With DFT (r2SCAN), we obtain for Si on N's site in wurtzite AlN (P63mc) (charge -1, atom: Si with 4 Al at 2.19 to 2.23 Å, part of the defect) a ground-state q_Bader(Si) of -2.66 e.

Calculations on RuAl (CsCl structure) Σ3 (112)[11̄0] STGB containing Ru substituted for Al (boundary loaded with 4.59 solute atoms per nm²) with LAK + Landauer transport (remark: the same calculation in r2SCAN missed its lab check on pure metals' clean boundaries; may not be converged) yield an additional specific resistance due to the solute of 2.22 fΩ m², a resistance–area product (RA) of 2.91 fΩ m², an electron reflection coefficient R (mean) of 79.9 % and a conductance per area from the Landauer formula of 0.2742 ×10¹⁵ S/m².

Calculations on CH₂C(C)CH₂ on β-Mo₂N(001) with both Mo and N atoms in the terminating layer with rev-vdW-DF2 yield a shortest adsorbate-to-substrate C–Mo bond distance of 2.15 Å, a length of the longest C-C bond within the adsorbed species of 1.46 Å and a d_C–H of the adsorbed species of 1.09 Å.

With harmonic transition-state theory on optB88-vdW//rev-vdW-DF2, we obtain for the reaction Ru(cymene)(chd)* → Ru(cyclo[C(CH(CH3)2)CHCHC(CH2)CHCH])(chd)* + H* on Ru(0001) precovered with 5.0 H per nm² (1.59 nm² cell, chd: 1,3-cyclohexadiene, cymene: p-cymene) (remark: the same calculation in rev-vdW-DF2 missed its lab check on clean surfaces' barriers; the search may have missed a lower arrangement of the layer; any barrier to entering the layer is left out; may be too fast, as any rise to the separated fragments isn't counted) a log10(reaction probability per collision from the gas) at 300 °C, site blocking by the layer ignored of 0.0.

Calculations on TiP (P63/mmc) with r2SCAN + Boltzmann transport with electron-phonon scattering (remark: this method missed its lab check on Hall coefficients for a constant mean free path) yield an ordinary Hall coefficient for B ∥ a and ωcτ ≪ 1 at 295 K (RH < 0 for electrons) of 0.809 ×10⁻¹⁰ m³/C, a 295 K low-field ordinary Hall coefficient (B along c, electrons negative, holes positive) of -2.28 ×10⁻¹⁰ m³/C and an ordinary ⟨RH⟩ (295 K, B → 0, orientation average) of -0.220 ×10⁻¹⁰ m³/C.

Calculations on O vacancy with added H near the amorphous Al₂O₃/amorphous In₃GaZn₂O₈ interface (within non-crystalline Al₂O₃, 1.3 Å from interface no. 1) with hybrid DFT (HSE06) (remark: one site in one model; shallow levels aren't counted; the passivant doesn't stay bonded at the defect; includes a wider rearrangement of the stack; its depth differs with its charge) yield a stable charge state q for any EF in the a-In₃GaZn₂O₈ gap of 3 e.

Calculations on Pb_C in 4H-silicon carbide (4H polytype, hexagonal C site, neutral charge state, defect concentration 1 × 10²⁰ cm⁻³, T = 300 K, within the RTA) with r2SCAN + T-matrix and Boltzmann transport (remark: this method missed its lab check) yield an upper cutoff frequency for 50% of the cumulative phonon thermal conductivity of 5.8 THz and a phonon mean free path at 50% cumulative thermal conductivity of 100 nm.

With RPBE on r2SCAN+rVV10 geometries, we obtain for single Cu atom on free-standing monolayer 1H-MoTe₂ with one Te of the top layer substituted by O (remark: not checked against measurements) an out-of-plane diffusion barrier across the sheet from the top side, from the landing site of 0.95 eV and a through-sheet diffusion barrier from below, starting at the landing site of 0.94 eV.

Calculations on an In atom (bonded to 6 O at 2.08 to 2.37 Å) in amorphous oxide with a metal composition of In:Ga:Zn = 2:1:1 (sample 5, generated by quenching, no defect introduced) with HSE06 on r2SCAN geometries (remark: such values missed their lab check, which had only other elements; a learned potential made the glass) yield a ¹¹⁵In quadrupolar coupling constant C_Q of 186 MHz.

Calculations on N_O in wurtzite zinc oxide (defects of charge -1 at 1×10²⁰ cm⁻³, no scattering by free electrons or holes, mean over crystal directions) with PBEsol (partly with r2SCAN force constants) + T-matrix and Boltzmann transport (remark: the same calculation in r2SCAN missed its lab check on dopants that give free carriers) yield a lattice thermal conductivity κL at 300 K in the mass-only approximation for defect scattering of 46.4 W/m-K.

Calculations on a surface Zn atom (bonded to 3 O, and to F of the adsorbate; 1.5 Å below the adsorbate-free surface's top heavy atom) beside intact adsorbed MoF6 on clean amorphous InGaZnO₄ surface (at a coverage of 0.86/nm²) with HSE06 ΔSCF on r2SCAN+rVV10 geometries (remark: its lab check passed, but had no case like this; one small patch, and a learned potential made the glass; partly dissociated, with a bond stretched by over 18%; its calibration, in a metal, may not carry over; a bond of the surface opens) yield a Zn 2p3/2 core-electron binding energy (CEBE) from the adsorbate-free substrate's vacuum level on a scale anchored to one measured line of 1027.75 eV.

Calculations on hydrogen interstitial migration in rhodium aluminide (RhAl) (Pm3̄m) (tunneling neglected, 1 bar H₂, assuming a dilute solution and no compound formation) with r2SCAN + harmonic transition-state theory (remark: not checked against measurements) yield a log₁₀[Φ/(atoms m⁻¹ s⁻¹)] at 100 °C of -4.6, a log₁₀[Φ/(atoms m⁻¹ s⁻¹)] at 400 °C of 6.1 and a log₁₀[Φ/(atoms m⁻¹ s⁻¹)] at 800 °C of 11.1.